First-principles data

initially bare Al(110), after adsorbing 13.3 Cl per nm², removal of one surface atom as AlCl(g), 0.90 nm² cell / rev-vdW-DF2//r²SCAN+rVV10 (remark: not checked against measurements; a rebuilt layer, which a real surface needn't reach; an upper bound) / E_removal (easiest site found, any ligands from the surface) 2.23 eV
H-terminated Si(100)-(2×1), one H per dimer atom, with 5.1 HF per nm² adsorbed, removal of one surface atom as SiF2(g), 1.18 nm² surface cell / HSE06//r²SCAN+rVV10 (remark: not checked against measurements; a rebuilt layer, which a real surface needn't reach; an upper bound) / E_removal (easiest site found, any ligands from the surface) 1.94 eV
HF-adsorbed bixbyite In2O3(111) (10.1 HF/nm², initially bare), removal of one surface atom as H2O(g), 1.78 nm² surface cell / HSE06//r²SCAN+rVV10 (remark: not checked against measurements; a rebuilt layer, which a real surface needn't reach; an upper bound) / E_removal (easiest site found, any ligands from the surface) 0.78 eV
hydroxylated α-Al2O3(0001) at 15.3 bridging OH per 100 Å², after replacing 5.1 OH per 100 Å² by F, removal of one surface atom as AlF3(g), 1.37 nm² surface cell / RPBE//r²SCAN+rVV10 (remark: not checked against measurements; an upper bound) / E_removal (easiest site found, any ligands from the surface) 2.85 eV
Ir(111), with a quarter layer of O in fcc hollows (2×2), removal of one surface atom as Ir(g), 1.02 nm² surface cell / r²SCAN+rVV10 (remark: not checked against measurements; an upper bound) / E_removal (easiest site found, any ligands from the surface) 8.62 eV
initially adsorbate-free monoclinic HfO2(001) (restructured, HCl uptake of 11.4 molecules nm⁻²), removal of one surface atom as HfCl4(g), 1.05 nm² surface cell / rev-vdW-DF2//r²SCAN+rVV10 (remark: not checked against measurements; a rebuilt layer, which a real surface needn't reach; an upper bound) / E_removal (easiest site found, any ligands from the surface) 2.05 eV
rearranged form of fluorinated rutile TiO2(110), with terminal F and bridging F, after replacing 1.7 O per nm² by 2 F each, removal of one surface atom as TiF4(g), 1.15 nm² surface cell / HSE06//r²SCAN+rVV10 (remark: not checked against measurements; a rebuilt layer, which a real surface needn't reach; an upper bound; sensitive to the slab's thickness) / E_removal (easiest site found, any ligands from the surface) 1.66 eV
initially bare Ge(100), with buckled dimers (p(2×2)), after adsorbing 3.1 HCl per nm², removal of one surface atom as GeCl(g), 1.28 nm² cell / HSE06//r²SCAN+rVV10 (remark: not checked against measurements; an upper bound) / E_removal (easiest site found, any ligands from the surface) 4.83 eV
initially bare Si0.5Ge0.5(100), with buckled dimers (p(2×2)), after adsorbing 3.3 Br per nm², removal of one surface atom as GeBr4(g), 1.23 nm² surface cell / rev-vdW-DF2//r²SCAN+rVV10 (remark: not checked against measurements; an upper bound; one random arrangement of the alloy) / E_removal (easiest site found, any ligands from the surface) 6.01 eV
O-covered Cu(111) at a coverage of 1.5 O atoms/nm², starting from the clean surface, removal of one surface atom as Cu(g), 0.66 nm² surface cell / RPBE//r²SCAN+rVV10 (remark: not checked against measurements; an upper bound) / E_removal (easiest site found, any ligands from the surface) 4.08 eV
Cl-substituted a-InGaZnO4 (initially bare, 6.0 O nm⁻² replaced, 2 Cl for each), removal of one surface atom as ZnCl2(g), 1.16 nm² surface cell / rev-vdW-DF2//r²SCAN+rVV10 (remark: not checked against measurements; a rebuilt layer, which a real surface needn't reach; an upper bound; one patch of a glass that a learned potential made) / E_removal (easiest site found, any ligands from the surface) 1.54 eV
structurally rearranged OH-functionalized amorphous SiO2 that has adsorbed 5.5 HF molecules per square nanometer, removal of one surface atom as SiF4(g), 1.45 nm² surface cell / r²SCAN+rVV10 (remark: not checked against measurements; a rebuilt layer, which a real surface needn't reach; an upper bound; one patch of a glass that a learned potential made) / E_removal (easiest site found, any ligands from the surface) 3.89 eV